DFT results

We ran harmonic transition-state theory on rev-vdW-DF2 on the reaction CH3CHCH* → CH2CHCH* + H* on Al/Co-terminated CoAl(110) (remark: this method missed its lab check on barriers) and found that its log10 of the forward rate constant in s⁻¹ at 200 °C is 4.0, its log10 of the forward rate constant in s⁻¹ at 300 °C is 5.5, its log10 of the forward rate constant in s⁻¹ at 400 °C is 6.5 and its log10 of the reverse rate constant in s⁻¹ at 300 °C, per site at unit coverages is 3.8.

When the elementary step MoO<sub>2</sub>Cl<sub>2</sub>* → MoOCl<sub>2</sub>* + O* on O-covered Mo(321) with 10.8 preadsorbed O atoms per nm² (slab cell with a surface area of 1.11 nm²) is calculated with harmonic transition-state theory on RPBE//rev-vdW-DF2 (remark: the layer rearranges into a higher form than its reference, and a lower one may exist; an adsorbed state may be short-lived; the barrier may be far too high, as the path may not begin at the reactant's lowest pose; the saddle has no imaginary mode on a rigid slab; an earlier saddle may be higher; may be too fast, as any rise to the separated fragments isn't counted), the log10 of the forward rate constant in s⁻¹ at 200 °C is 8.0, the log10 of the forward rate constant in s⁻¹ at 300 °C is 8.9 and the log10 of the forward rate constant in s⁻¹ at 400 °C is 9.5.

We ran harmonic transition-state theory on optB88-vdW//rev-vdW-DF2 on the surface reaction SiOC(CF<sub>3</sub>)(CHC(CF<sub>3</sub>)(O))(ads) → hfac(ads) + Si(ads) on Rh(111) (hfac: hexafluoroacetylacetonate) (remark: the same calculation in rev-vdW-DF2 missed its lab check on barriers) and found that its log10 of the forward rate constant in s⁻¹ at 200 °C is 6.1, its log10 of the forward rate constant in s⁻¹ at 300 °C is 7.3, its log10 of the forward rate constant in s⁻¹ at 400 °C is 8.2 and its log10 of the reverse rate constant in s⁻¹ at 300 °C, per site at unit coverages is 9.7.

We ran harmonic transition-state theory on optB88-vdW//rev-vdW-DF2 on C<sub>2</sub>H<sub>4</sub>(ads) → 2 CH<sub>2</sub>(ads) on Ru(0001) (remark: the same calculation in rev-vdW-DF2 missed its lab check on barriers) and found that its log10 of the forward rate constant in s⁻¹ at 200 °C is 3.3, its log10 of the forward rate constant in s⁻¹ at 300 °C is 5.1, its log10 of the forward rate constant in s⁻¹ at 400 °C is 6.3, its log10 of the reverse rate constant in s⁻¹ at 300 °C, per site at unit coverages is 3.3 and its log10 of the reactive sticking probability at 300 °C is -0.7.